- GaBN<sub>2</sub> (space group P-4m2): r2SCAN in-plane (⊥ c) lattice thermal conductivity at 300 K 85.80 W/(m K), κ<sub>l</sub>,avg (300 K, no isotope scattering) 87.82 W/(m K)
- GaAlBP<sub>3</sub> (space group Imm2), on the lattice of GaAlBAs3: HSE06 (remark: without LO-TO splitting) ω<sub>max</sub>(Γ) 603 cm^-1